formula  space group  theory  B0 [GPa]  measured
Sc4In4AlGaN10  Pm  PBEsol  203  -
InGaS3  R32  PBE  76  -
HfZr3Nb2C3N3  Pm  PET-OMat-S (machine-learned potential)  248  -
In3GaSb4  P-43m  r2SCAN  42  -
Bi5SbSeTe8  Cm  PET-OMat-S+D3(BJ) (machine-learned potential)  39  -
VMoH  Cm  SevenNet-0 (machine-learned potential)  242  -
SrPb2F6  P-3m1  PBEsol  75  -
Pb4SSeTe2  R3m  PBE  44  -
W3GeSi5  Fmm2  MACE-MPA-0 (machine-learned potential)  288  -
TaW2C3  P-6m2  PBEsol  374  -
AgPt3Au2  C2  EAM (force field)  218  -
In2ScGaO6  R3  MACE-MPA-0 (machine-learned potential)  164  -
Ga7P4Sb3  R3  r²SCAN+SOC  70  -
HfSnWGeO8  Imm2  SevenNet-l3i5 (machine-learned potential)  199  -
rock salt indium mononitride  Fm-3m  r2SCAN  186  bulk modulus 163 GPa (rock-salt, high-pressure phase, zero-pressure value, energy-dispersive XRD)
SiSeS  I212121  SevenNet-l3i5+D3(BJ) (machine-learned potential)  28  -